Calculated properties

Q: What does ωB97M-V/SMD//B3LYP-D4 with no outer waters give for [Ga(C2O4)2(H2O)2]⁻ dissolved in water (octahedral, singlet, ligand bound by 4 carboxyl O; ligand, in any protonation state: oxalate)?
A: The lowest Wiberg bond index (WBI) among the Ga–carboxyl O bonds is 0.42, the largest Wiberg bond index between Ga and a carboxyl O of the ligand is 0.44, the minimum Ga–water Wiberg bond order is 0.34 and the maximum Ga–OH₂ Wiberg bond index is 0.35.